DFT results

crystal	symmetry	case	method	remark	result
bare ruthenium(0001)	-	reaction Ru(dmbd)(CO)3 → C9H9O3Ru* + H* (by C-H scission; Ru(dmbd)(CO)3 = tricarbonyl(2,3-dimethylbutadiene)ruthenium) at a full inhibitor layer of 3-hexyne (bound by hexyne → C6H9* + ½ H2; 3.2 per nm²), 1.57 nm² surface unit cell	r2SCAN+rVV10	not checked against measurements; a product has no bond to the surface, and might desorb; the inhibitors move aside, over an unknown barrier	energy change of reaction from isolated reactants to adsorbed products 0.93 eV
free-standing (111) slab of polar orthorhombic (Pca21) ZrO2 with 8 cation layers	-	unpassivated film, lattice optimized in the film plane, pre-relaxation areas, c is the polar axis	one-shot HSE06 on r2SCAN+rVV10 orbitals and geometries	this method missed its lab check; the k-mesh can miss a band edge	ionization energy from the bulk VBM at the positive polar surface 6.81 eV; ionization energy from the bulk VBM at the negative polar surface 9.51 eV
a-HfO2 (6.7 OH/nm²)	-	inhibitor layer of butanethiol (bound by BuSH + OH* → C4H9S* + H2O), 1.19 nm² surface unit cell	HSE06-D3(BJ)//r2SCAN+rVV10	r2SCAN+rVV10 missed its lab check on layers' densities and losses; one patch of a glass that a learned potential made	reaction energy per added molecule from 0 to 0.8 per nm² -0.45 eV; reaction energy per added molecule from 0.8 to 1.7 per nm² -0.44 eV; reaction energy per added molecule from 1.7 to 2.5 per nm² -0.34 eV; reaction energy per added molecule from 2.5 to 3.3 per nm² -0.31 eV; reaction energy per added molecule from 3.3 to 4.2 per nm² 0.35 eV
a-SiO2 (4.1 OH/nm²)	-	reaction O-H* + HfCp(NMe2)3 → O-Hf(C5H5)(NMe2)2* + HNMe2 (HfCp(NMe2)3 = (cyclopentadienyl)tris(dimethylamido)hafnium) at a full inhibitor layer of pivalic acid (bound by tBuCOOH + OH* → C5H9O2* + H2O; 2.8 per nm²), less one molecule per cell,, 1.45 nm² supercell, gas pressure 10 Pa	transition-state theory on ωB97M-V//r2SCAN+rVV10	not checked against measurements; an unconfirmed saddle; one patch of a glass that a learned potential made; the slab has a lower form; with estimated vibrations	Arrhenius parameter Ea for the rate constant from the adsorbed state at 250 °C 0.73 eV; lg(k/s⁻¹) for the reaction starting from the adsorbed state, 250 °C 3.5; common logarithm of the rate coefficient for the reverse process (per second) at 250 °C 11.1; log10 γ (γ = reaction probability per collision) at 250 °C -5.7
melt-quenched amorphous InGaZnO4 (quench rate 270 K/ps)	-	O atom (bonded to 3 In and 1 Zn; 2.56 Å from the defect) at an O vacancy (charge 0; the missing O was bonded to 1 In, 1 Ga and 2 Zn; nearest metals Zn at 1.7 Å, Zn at 1.7 Å, Ga at 1.7 Å, In at 2.4 Å and In at 3.4 Å)	r2SCAN	such values missed their lab check; a learned potential made the glass; includes a lasting rearrangement of the glass	¹⁷O quadrupolar coupling constant C_Q 1.85 MHz; asymmetry ηQ of the quadrupole coupling tensor 0.62
cubic TiN	Fm-3m	point defect I_i, ground-state site, kick-out geometry with I on the N site, I neighbors: 6 Ti and 13 N, matrix N shifted off-lattice, I source gas: I2	r2SCAN+rVV10 on rescaled r2SCAN geometries	not checked against measurements; the small cell strains the interstitial, raising its energy	E_sol (no ZPE) 14.93 eV; solution energy with zero-point vibrational energy (ZPVE) evaluated at the r2SCAN level 14.96 eV
Si(110) surface covered with adsorbed chlorine	-	reaction H(g) + Cl* → HCl(g) (abstraction by a radical) at a surface Si atom, surface cell area 1.25 nm²	transition-state theory on r2SCAN+rVV10	this method missed its lab check on barriers; includes the strain of a crowded layer	log10(rate/s⁻¹) per free site from the gas at 1 Torr, 400 °C 5.1; log10(rate/s⁻¹) per free site from the gas at 1 Torr, 600 °C 5.3; log10(rate/s⁻¹) per free site from the gas at 1 Torr, 800 °C 5.4
otherwise hydrogen-covered Si0.5Ge0.5(001)-(2×1) surface, epitaxially strained to the Si lattice parameter (−2.0%)	-	reaction Si2H6(g) → SiH3* + SiH3* (dissociative adsorption) at the two atoms of one dimer (bare Si and bare Si), surface cell area 2.36 nm²	r2SCAN+rVV10	one random arrangement of the alloy	minimum length of the two newly formed Si-Si bonds in the product state 2.33 Å; length of the longer of the two new Si–Si bonds in the product 2.34 Å
the gas-phase dissociative ionization e⁻ + BCl2(OEt) → BCl(OEt) + Cl⁺ + 2 e⁻	-	-	CCSD(T)//ωB97X-D3(BJ)	not checked against measurements	thermochemical threshold at 0 K 18.03 eV
otherwise Cl-terminated Ge(001)-(2×1)	-	reaction Si3H8(g) → Si2H5* + SiH3* (dissociative adsorption) at the two atoms of one dimer (bare Ge and bare Ge), surface cell area 2.56 nm²	r2SCAN+rVV10	this method missed its lab check on barriers; one fragment hasn't reached its own site; other bonds change too	reverse barrier 0.13 eV
(111) face of bare copper	-	ordered monolayer of the phosphonic acid C11H26NO3P (R-PO(OH)2 → RPO3H* + ½ H2, R = 11-aminoundecyl)	BEEF-vdW on rev-vdW-DF2 geometries	not checked against measurements; a small difference, which magnifies errors	reaction energy ΔEr per molecule inserted into the monolayer (from 3.64 to 4.55 molecules/nm², negative if downhill) -1.4 eV; reaction energy ΔEr per molecule inserted into the monolayer (from 4.55 to 5.21 molecules/nm², negative if downhill) -1.0 eV
the gas-phase reaction BH2Br → BHBr + H	-	-	ωB97M-V//PBE0-D3(BJ)	not checked against measurements	ΔHr(T = 298 K) 441.1 kJ/mol
isolated Fe⁰–Ir⁰ atom pair	-	lowest state found, impact parameter b = 0, vs. Ecm	scalar-relativistic r2SCAN	not checked against measurements	r_min at 300 eV 0.853 Å; r_min at 1000 eV 0.645 Å; r_min at 3000 eV 0.4691 Å
Mo(110)-(2×1) with 0.5 ML of O in threefold hollow sites	-	C atom (in CHO2; bonded to H and 2 O) of reacted HCOOH (split into CHO2 (on Mo) and H (on O)), adsorbate coverage of 0.89 per nm²	r2SCAN ΔSCF on r2SCAN+rVV10 geometries	other products may be lower	binding energy of the C 1s photoemission line (zero at the Fermi level, calibrated using one measured line) 287.06 eV
CoCp2 adsorbed on hydroxylated anatase TiO2(001), with 4.7 terminal OH per nm²	-	coverage 0.78 per nm², intact	HSE06-D3//r2SCAN+rVV10	not checked against measurements; the program warned about an electronic state; the gap nearly closes, so it's sensitive to the cell and method; the real surface's reconstruction is left out	adsorption energy E_ads (negative = exothermic) -0.80 eV
NiSi (MnP-type) (011) twin GB with N interstitials	-	GB solute coverage = 3.01 atoms nm⁻²	r2SCAN + Landauer transport	this method missed its lab check on pure metals' clean boundaries; the solute changed the boundary's structure; may not be converged	solute contribution to the specific grain boundary resistance 0.13 fΩ m²; area-normalized resistance 1.97 fΩ m²; average reflection probability R 52.6 %; areal Landauer conductance 0.2674 ×10¹⁵ S/m²
breaking of the Ga-Sb bond in a cluster model of GaSb, Ga(OH)2(H2O)-SbH2, on reaction with OH⁻ in the aqueous phase	-	1 M etchant, +3 explicit H2O, hydrolytic cleavage	r2SCAN-D4/SMD//B3LYP-D4	this method missed its lab check; includes the metal's uptake of water; the metal may hold too few waters	Gibbs free energy of the reactant complex relative to the separated reactants at 25 °C -53.7 kJ/mol; Gibbs free energy of the first transition state (Ga-O bond formation and Ga-Sb bond cleavage) relative to the separated reactants at 25 °C 21.5 kJ/mol; Gibbs energy of the intermediate relative to the separated reactants (with the bond broken and no new group other than water on the metal, 25 °C) 7.7 kJ/mol; relative free energy of the second transition structure (H transfer) at 25 °C, with the sum of the isolated reactants set to zero 10.6 kJ/mol; free energy of the product complex with respect to the isolated reactants at 25 °C -45.6 kJ/mol
Co at the Σ11 (113)[1-10] symmetric tilt grain boundary in fcc Rh	-	one solute atom per 0.84 nm²	RPBE	only its sign in r2SCAN was checked against measurements	free-surface minus interface segregation energy per solute atom (Rice-Wang, negative = embrittling), with the solute at its as-cleaved surface site 0.00 eV
tetragonal RhBaGe3	I4mm	DFT-r2SCAN optimised crystal structure	PBEsol	-	average Fermi velocity 6.16 ×10⁵ m/s
second intermediate in the aqueous oxidation of the Ge-Si bond of Ge(SiH3)(OH)2-SiH3 (a cluster model of SiGe) by HOCl	-	3 further explicit waters, etchant at 1 mol/L, multistep oxidation; at this point: with the bond whole	ωB97M-V/SMD//B3LYP-D4	-	WBI of the Ge–Si bond to the leaving group 0.45; partial charge on the central Ge from IAO population analysis 0.56 e; partial charge on the leaving silicon from intrinsic atomic orbital analysis 0.82 e
amorphous SiC:H with a hydrogen content of 42 at.% (simulation cell Si40C44H60)	-	reaction Si-H + HCl → Si-Cl + H2 of one molecule with one Si-H bond, at one 1.51 Å bond picked as typical, with the attacked Si bonded to 1 H and 3 C, and the leaving H to 1 Si, in the product	r2SCAN+rVV10	the glass is a bond-switching model	q_Bader(attacked Si) 2.79 e; AIM charge on the chlorine atom from the reactant molecule -0.77 e
free-standing α-Ga2O3(01-12) thin film (corundum, R-3c, 7 cation layers)	-	indexing cell: 5.0 × 5.0 × 13.4 Å, adsorbates: none	r2SCAN+rVV10	not checked against measurements	surface stress f along the 4.99 Å cell axis (f > 0 for tension) -0.62 N/m; in-plane surface stress normal to the 4.99 Å lattice vector (positive = tensile) 0.69 N/m; absolute off-diagonal component of the surface stress tensor, with one axis along the 4.99 Å cell edge 0.55 N/m
O-doped monolayer MoS2, O substituting for S at 5.7 nm⁻²	-	removal of one surface atom as MoO3(g), surface unit cell of 1.40 nm²	rev-vdW-DF2//r2SCAN+rVV10	not checked against measurements; an upper bound	energy of removal at the most favourable site found, using surface ligands where any are needed 11.84 eV
homogeneous gas reaction GeCl4 + SiH3 → GeCl3 + SiH3Cl (abstraction route)	-	-	transition-state theory with Eckart tunneling on PW6B95-D3(BJ)//ωB97X-D3(BJ)	-	common logarithm of the high-pressure limiting rate coefficient in cm³ molecule⁻¹ s⁻¹ at 100 °C -13.6; common logarithm of the high-pressure limiting rate coefficient in cm³ molecule⁻¹ s⁻¹ at 200 °C -13.3; common logarithm of the high-pressure limiting rate coefficient in cm³ molecule⁻¹ s⁻¹ at 300 °C -13.0; common logarithm of the high-pressure limiting rate coefficient in cm³ molecule⁻¹ s⁻¹ at 400 °C -12.9